Calculations on Nb6CN2 (space group P-31c, No. 163) with LDA (remark: doubtful: it includes the strain energy of another functional's geometry) yield a relative energy vs. P312 ordering of 0.128 meV per atom.